Compound	Case	Theory	Remark	Lower limit of log10 of the uptake rate on Si(110) terminated with H divided by that on SiOCH at 250 °C	Lower limit of log10 of the uptake rate on Si(110) terminated with H divided by that on SiOCH at 350 °C	Upper limit of log10 of the uptake rate on H-terminated Si(110) over that on SiOCH at 250 °C	Upper limit of log10 of the uptake rate on H-terminated Si(110) over that on SiOCH at 350 °C
Si(110), with one H on each top Si atom versus methylated amorphous SiO2 (a model of SiOCH), with 2.8 Si-CH3 and 1.4 OH per nm²	initial uptake of tricarbonyl(2,3-dimethylbutadiene)ruthenium with no inhibitor, precursor partial pressure 10 Pa	transition-state theory on optB88-vdW//r2SCAN+rVV10 (no better than guessing on published processes)	r2SCAN+rVV10 missed its lab check on sticking probabilities; first steps on ideal surfaces, not a film's selectivity; one patch of a glass that a learned potential made; the limits are for a further step that takes 1 s or no time; the slab may have a lower form; this approach missed its lab check on selectivity; uptake on SiOCH may be too low	-4.1	-3.1	-2.3	-0.6